compound	case	functional	remark	result
vacuum-separated Hf0.5Zr0.5O2 (101) slab containing 3 cation layers and constructed from the monoclinic structure (space group P21/c)	alternating Hf and Zr planes, bare surfaces	r2SCAN+rVV10	not checked against measurements; the film left that phase as it relaxed, and what it became depends on the search	layer-averaged cation Bader charge (cation layer 1, numbered from the side with the higher vacuum level) 2.56 e; layer-averaged cation Bader charge (cation layer 2, numbered from the side with the higher vacuum level) 2.59 e; layer-averaged cation Bader charge (cation layer 3, numbered from the side with the higher vacuum level) 2.57 e
vacuum-separated ZrO2 (011) slab containing 10 cation layers and constructed from the monoclinic structure (space group P21/c)	without adsorbed species	r2SCAN+rVV10	not checked against measurements	mean Bader charge of the cations in cation layer 1, counted inward from the surface and averaged over the two faces 2.60 e; mean Bader charge of the cations in cation layer 2, counted inward from the surface and averaged over the two faces 2.66 e; mean Bader charge of the cations in cation layer 3, counted inward from the surface and averaged over the two faces 2.67 e; mean Bader charge of the cations in cation layer 4, counted inward from the surface and averaged over the two faces 2.67 e; mean Bader charge of the cations in cation layer 5, counted inward from the surface and averaged over the two faces 2.67 e
a free-standing (111) film of 6 cation layers cut from polar orthorhombic (Pca21) HfO2	polar axis c, 1×2 cell, with 2 × (OH⁻ added on the positive face and H⁺ added on the negative face) per 90 Å² cell	r2SCAN+rVV10	not checked against measurements	layer-averaged cation Bader charge (cation layer 1, numbered from the positive face of the polarisation) 2.65 e; layer-averaged cation Bader charge (cation layer 2, numbered from the positive face of the polarisation) 2.66 e; layer-averaged cation Bader charge (cation layer 3, numbered from the positive face of the polarisation) 2.67 e; layer-averaged cation Bader charge (cation layer 4, numbered from the positive face of the polarisation) 2.66 e; layer-averaged cation Bader charge (cation layer 5, numbered from the positive face of the polarisation) 2.67 e; layer-averaged cation Bader charge (cation layer 6, numbered from the positive face of the polarisation) 2.64 e